{"compound": "gallium mononitride", "space_group": "#194", "method": "rVV10", "lattice constant a [Å]": 3.228, "lattice constant c [Å]": 7.088, "density [g/cm³]": 4.347, "mean distance to the nearest neighbour [Å]": 1.864, "lab value": "GaN (P63mc): density 6.095 g/cm³"}
{"compound": "PbCu2NP", "space_group": "#123", "method": "WC", "density of states within about 0.2 eV of the Fermi level [states/eV per atom]": 0.577}
{"compound": "FeMnGe", "space_group": "#194", "system": "-0.5% (0001) biaxial strain", "method": "LAK", "magnetic moment [μB/atom]": 1.82}
{"compound": "CdZnSi2O6", "space_group": "R3", "method": "DFT-PBEsol", "remark": "doubtful", "hole mass (harmonic mean over directions) [m_e]": 1.985}
{"compound": "ditantalum silicide", "space_group": "#140", "system": "+1% (001) biaxial strain", "method": "DFT-PBEsol", "density of states within about 0.2 eV of the Fermi level [states/eV per atom]": 0.563, "energy relative to the unstrained cell [meV/atom]": 3.861, "mean in-plane stress, positive in tension [GPa]": 4.077}
{"compound": "FeZnAsCl", "space_group": "Cm", "system": "-1.2% biaxial strain in the (001) plane", "method": "PBE+D3(BJ)", "magnetic moment [μB/atom]": 0.00}
{"compound": "ReMoW2S8", "space_group": "#156", "method": "SCAN", "remark": "doubtful: it includes the strain energy of another functional's geometry", "formation energy [eV/atom]": -0.71}
{"compound": "WMo", "space_group": "Cmmm", "system": "+4.5% biaxial strain in the (010) plane, other dimensions held", "method": "DFT (LDA)", "remark": "without LO-TO splitting", "highest zone-center phonon [cm-1]": 204}
{"compound": "HgBr2", "space_group": "P42/nmc", "system": "-2% biaxial strain in the (001) plane", "method": "r²SCAN+D3(BJ)", "lattice constant a [Å]": 4.106, "lattice constant c [Å]": 11.67, "density [g/cm³]": 6.082, "mean distance to the nearest neighbour [Å]": 2.648, "shortest distance from Hg to its first shell of neighbours [Å]": 2.648, "longest distance from Hg to its first shell of neighbours [Å]": 2.648, "lab value": "unstrained HgBr2 (orthorhombic, Cmc21): density 6.08 g/cm³"}
{"compound": "MoNbN2", "space_group": "#164", "system": "-1% strain applied along the [0001] axis", "method": "DFT-PBE", "density of states within about 0.2 eV of the Fermi level [states/eV per atom]": 0.382}
{"compound": "NbSc2SrO6", "space_group": "#155", "method": "DFT-PBE", "formation energy [eV/atom]": -2.89}
{"compound": "Ru6ThLaB4", "space_group": "#191", "system": "-2% (10-10) biaxial strain", "method": "DFT-r2SCAN", "density of states within about 0.4 eV of the Fermi level [states/eV per atom]": 0.648, "energy relative to the unstrained cell [meV/atom]": 13.75, "mean in-plane stress, positive in tension [GPa]": -8.476}
{"compound": "IrRu3", "space_group": "#44", "system": "+1.6% biaxial (100) strain at constant perpendicular cell length", "method": "DFT-PBE", "density of states within about 0.2 eV of the Fermi level [states/eV per atom]": 0.891, "mean Fermi velocity [10⁵ m/s]": 5.492, "energy relative to the unstrained cell [meV/atom]": 16.37, "mean in-plane stress, positive in tension [GPa]": 11.65}
{"compound": "Pd2CaP2", "space_group": "#139", "method": "optB88-vdW", "remark": "without LO-TO splitting", "highest zone-center phonon [cm-1]": 428}
{"compound": "Al4PAs3", "space_group": "#25", "method": "MACE-MPA-0 (machine-learned potential)", "energy relative to the I-42m order [meV/atom]": 3.251}
{"compound": "AlInSeTe", "space_group": "#156", "system": "+1.6% biaxial (0001) strain at constant perpendicular cell length", "method": "rev-vdW-DF2", "calculated band gap [eV]": 0.37}
{"compound": "Pb2Pt2YGd", "space_group": "#160", "method": "PET-OMat-S (machine-learned potential)", "remark": "without LO-TO splitting", "highest zone-center phonon [cm-1]": 133}
{"compound": "Ga2TeSe", "space_group": "#164", "system": "-2.4% strain applied along the [0001] axis", "method": "MACE-MPA-0+D3(BJ) (machine-learned potential)", "lowest optical phonon at the zone centre (negative if imaginary) [cm⁻¹]": 23.54}
{"compound": "NbSiC2", "space_group": "#156", "method": "SevenNet-0 (machine-learned potential)", "elastic constant C44 [GPa]": 51.74, "Poisson's ratio (Hill average)": 0.360, "longitudinal speed of sound in a polycrystal [km/s]": 7.719, "transverse speed of sound in a polycrystal [km/s]": 3.607, "elastic Debye temperature [K]": 524.4}
{"compound": "Ge2InSbTe5", "space_group": "#8", "method": "MACE-MPA-0 (machine-learned potential)", "formation energy [eV/atom]": -0.14}
{"compound": "InNa3", "space_group": "#139", "system": "4 GPa", "method": "DFT-PBE", "density of states within about 0.2 eV of the Fermi level [states/eV per atom]": 0.481, "mean Fermi velocity [10⁵ m/s]": 6.241}
{"compound": "Al2NP", "space_group": "P-4m2", "system": "+0.8% biaxial strain in the (110) plane", "method": "DFT-PBEsol", "energy relative to the unstrained cell [meV/atom]": 1.083, "mean in-plane stress, positive in tension [GPa]": 1.500}
{"compound": "spinel magnesium scandium sulfide", "system": "initialized in the I41/amd phase", "method": "DFT (LDA)", "formation energy [eV/atom]": -1.95}
{"compound": "Ge13Si", "space_group": "R3m", "system": "+3% biaxial strain in the (10-10) plane, other dimensions held", "method": "DFT-r2SCAN", "energy relative to the unstrained cell [meV/atom]": 21.50, "mean in-plane stress, positive in tension [GPa]": 4.728}
{"compound": "HgCdSSe", "space_group": "#156", "method": "PBE0", "calculated band gap [eV]": 1.23}
{"compound": "Sn2HfPb3O9", "space_group": "#65", "method": "DFT-r2SCAN", "remark": "doubtful", "electron effective mass [m_e]": 0.32}
{"compound": "GeSi5N8", "space_group": "Pm", "system": "-1% uniaxial strain along [010]", "method": "DFT-r2SCAN", "longest distance from N to its first shell of neighbours [Å]": 1.829, "mean transverse strain [%]": 0.172}
{"compound": "NiCo3Si8", "space_group": "#221", "method": "DFT (LDA)", "lattice constant a [Å]": 5.295, "density [g/cm³]": 5.148, "mean distance to the nearest neighbour [Å]": 2.289}
{"compound": "GeSi4", "space_group": "#160", "method": "PW91", "calculated smallest direct gap [eV]": 1.220}
{"compound": "PbBaCs2I6", "space_group": "#123", "method": "DFT-PBE", "lattice constant a [Å]": 6.594, "lattice constant c [Å]": 13.17, "density [g/cm³]": 3.977, "mean distance to the nearest neighbour [Å]": 3.498}
{"compound": "LuLi2Cl5", "space_group": "#87", "method": "DFT (LDA)", "remark": "doubtful", "hole mass (harmonic mean over directions) [m_e]": 1.125}
{"compound": "AlGaCu2S4", "space_group": "#82", "method": "DFT-PBE", "calculated smallest direct gap [eV]": 1.096}